Computed values

crystal & symmetry & system & functional & strain energy per atom [meV atom⁻¹] & mean in-plane normal stress in the tension-positive convention [GPa] \\
\hline
CdCN2 & R-3m & +3% biaxial strain in the (11-20) plane & r²SCAN & 13.76 & 5.616 \\